Simulation summary

c-CH2CH2CH2CH2CH2CH2CH2CH/Cu(111); rev-vdW-DF2; net Bader charge on the adsorbate -0.20 e; work function change on adsorption (one adsorbate per 0.9 nm²) -0.73 eV; highest harmonic wavenumber of the adsorbate 2964 cm-1